Within PBE0-D3(BJ), the gas-phase reaction ZnFCl → ZnCl + F is found to have a length of the Zn-F bond to the dissociating ligand before dissociation of 1.726 Å, a total Mayer-Wiberg bond order to the leaving ligand of 0.37, a relaxed force constant of the dissociating bond of 421 N/m, a QTAIM charge of the leaving ligand in the reactant of -0.70 e and a vertical bond dissociation energy, electronic energy only of 495 kJ mol⁻¹.